MoHfCN (space group #160), with the lattice vectors of TiHfCN by DFT (PBE) -> N(E) within ~0.2 eV of E$_F$ 0.365 states/eV per atom, ⟨v$_F$⟩ 5.370 10⁵ m/s
Zr$_5$SiN$_8$ (space group #216) by DFT (PBE) (remark: doubtful) -> elastic constant C$_{11}$ 335.0 GPa, elastic constant C$_{12}$ 146.8 GPa, ν$_H$ 0.332, polycrystalline longitudinal sound velocity 7.564 km/s
Sr$_2$LaNbO$_6$ (space group #25) by DFT (PBEsol) -> V/N 17.1 Å³/atom
HfZrTi$_2$Si$_4$ (space group #6) by DFT (PBE) -> N(E) within ~0.2 eV of E$_F$ 0.283 states/eV per atom
Hf$_3$Zr$_3$Ti$_2$O$_{16}$ (space group #5), biaxial ε$_∥$ = +0.5%, (010) plane by SevenNet-l3i5 (machine-learned potential) -> V/N 11.4 Å³/atom
MnFeCu$_3$Ni$_3$ (space group #115) by PET-OMat-S (machine-learned potential) -> Hill shear modulus 62.91 GPa, E$_{VRH}$ 165.9 GPa, elastic constant C$_{11}$ 195.8 GPa, elastic constant C$_{12}$ 130.6 GPa, elastic constant C$_{13}$ 129.5 GPa, elastic constant C$_{33}$ 198.7 GPa
silicon(IV) oxide (space group #15), -2.25% uniaxial deformation along [100], cell otherwise fixed by DFT (PBEsol) (remark: doubtful) -> hole conductivity effective mass (directional harmonic mean) 2.415 m_0
Cd4Hg2SeS5 (space group P3m1), +4.5% biaxial strain in the (11-20) plane, other dimensions held by revPBE+D3(BJ) (remark: doubtful: it includes the strain energy of another functional's geometry) -> E$_{strained}$ − E$_{unstrained}$ 29.38 meV per atom
yttrium monoaluminate (space group #148) by DFT (PBEsol) -> hole conductivity effective mass (directional harmonic mean) 1.624 m_0
VCoGe (space group P63/mmc) by DFT (PBEsol) (remark: without LO-TO splitting) -> highest phonon wavenumber at q = 0 (without LO–TO splitting) 303 1/cm
zinc indate (space group #62), [100] axis strained uniaxially by +1.2% by DFT (PBEsol) -> calculated smallest valence-to-conduction band gap at the same k-point 0.711 eV
In$_3$Cu$_5$O$_4$ (space group #8), at a pressure of 2.5 GPa by DFT (PBE) -> V/N 15.9 Å³/atom
MgCdZnO3 (space group Cmc21) by WC (remark: doubtful: it includes the strain energy of another functional's geometry) -> enthalpy of formation -1.78 eV/atom
RbFeH4 (space group P4/mmm) by DFT (PBEsol) (remark: not the ground state) -> V/N 11.0 Å³/atom
double perovskite Ba$_2$CaTeO$_6$, at a pressure of 6 GPa by DFT (PBE) -> calculated bandgap energy 3.51 eV
Hf$_3$Co$_3$Ge$_2$Si (space group #189) by DFT (PBE) (remark: doubtful) -> magnetic moment per atom 0.06 μB/atom
ZrTiSe$_2$Te$_2$ (space group #10) by PBE+D3(BJ) -> N(E) within ~0.2 eV of E$_F$ 0.300 states/eV per atom
Si$_6$C$_5$Ge (space group #156) by rev-vdW-DF2 -> V/N 12.4 Å³/atom
InSn (space group P63/mmc) by DFT (PBEsol) -> ρ$_{calc}$ 6.931 g/cm3, average nearest-neighbor distance 3.046 Å, lattice parameter a 4.475 Å, c 6.453 Å, mean In-site bond distance (CN = 8) 3.091 Å
BiAsSTe$_2$, sheet, with the lattice vectors of BiSbSTe$_2$ by HSE06@PBE -> calculated bandgap energy 1.19 eV
HfTi$_6$C$_7$ (space group #166), at a pressure of 4 GPa by DFT (PBE) -> N(E) within ~0.4 eV of E$_F$ 0.162 states/eV per atom
TiAl$_3$C$_3$ (space group #194) by DFT (PBEsol) -> N(E) within ~0.4 eV of E$_F$ 0.226 states/eV per atom
CoNiGeSi (space group #4), [010] axis strained uniaxially by +1% by DFT (PBEsol) -> lattice parameter a 4.500 Å, lattice constant b 4.543 Å, c 4.508 Å, ρ$_{calc}$ 7.869 g/cm3, average nearest-neighbor distance 2.349 Å, distance from germanium to the closest atom in its first coordination shell 2.364 Å
AlBP2 (space group C2/m), +2% uniaxial strain along [010] by DFT-LDA -> N(E) within ~0.4 eV of E$_F$ 0.084 states/eV per atom